Calculated properties

| formula | system | theory | remark | band position (harmonic approximation) [cm-1] |
|---|---|---|---|---|
| SiO2 (amorphous, surface OH: 4.1 nm⁻²) | loss peak (mostly the bend of OH bonded to Hf and Si) in the infrared difference spectrum (after less before, reacting groups only, field normal to the surface, 20 cm-1 line width) of the step O-H* + O-HfI3* → (O)2HfI2* + HI (earlier: HfI4 binds at O-H and loses I as HI), simulation cell of 1.5 nm² | r²SCAN+rVV10 | such values missed their lab check in r2SCAN+rVV10; one small patch, and a learned potential made the glass; the product may have lower forms | 1226 |